Crystal; Case; Functional; Remark; Principal ²⁷Al hyperfine value (smallest in size) [MHz]; Principal ²⁷Al hyperfine value (middle in size) [MHz]; Principal ²⁷Al hyperfine value (largest in size) [MHz]
θ-Al₂O₃; vacant O site next to N on the O site, charge 0, spin 1/2, on the O site with 3 Al at a mean 1.83 Å and the O site with 4 Al at a mean 1.93 Å, about Cs symmetry, nucleus: Al with 3 O at 1.75 to 1.78 Å, with the most spin; HSE; "this charge is never the stable one; the isotropic part lacks core polarization"; 560; 560; 659
AlN; Zr on the Al site next to Ge on the Al site, charge -1, spin 1/2, about Cs symmetry, nucleus: Al with 4 N at 1.85 to 1.90 Å, 3.34 Å from the atom with the most spin, mean of 2 alike; HSE; the isotropic part lacks core polarization; 20.5; 20.9; 24.8